DFT results

## SiC in F-43m, 90° Shockley partial, Burgers vector 1/6⟨112⟩, line along ⟨110⟩, glide plane (111), core structure: glide set, with the single-period reconstruction, dipole array with cores 15 Å apart
r2SCAN results
remark: not checked against measurements
smallest bond angle (at the Si core): 94 degrees
largest bond angle (at the Si core): 134 degrees
lowest change in an atom's Voronoi volume from the bulk (at the Si core): -5.6 %
highest change in an atom's Voronoi volume from the bulk (at the Si core): 13.0 %

## indium(III) phosphide in F$\bar{4}$3m, 90° Shockley partial dislocation, Burgers vector 1/6⟨112⟩, line along ⟨110⟩, glide plane (111), core structure: glide set, with the single-period reconstruction, dipole array with cores 20 Å apart
r2SCAN results
remark: not checked against measurements
smallest bond angle (at the P core): 97 degrees
largest bond angle (at the P core): 133 degrees
lowest change in an atom's Voronoi volume from the bulk (at the P core): -6.5 %
highest change in an atom's Voronoi volume from the bulk (at the P core): 4.7 %

## C in Fd-3m, 90° Shockley partial, Burgers vector 1/6⟨112⟩, line along ⟨110⟩, glide plane (111), core structure: glide set, with the double-period reconstruction, dipole array with cores 12 Å apart
r2SCAN results
remark: not checked against measurements
smallest bond angle (at the core): 94 degrees
largest bond angle (at the core): 133 degrees
lowest change in an atom's Voronoi volume from the bulk (at the core): -7.9 %
highest change in an atom's Voronoi volume from the bulk (at the core): 11.8 %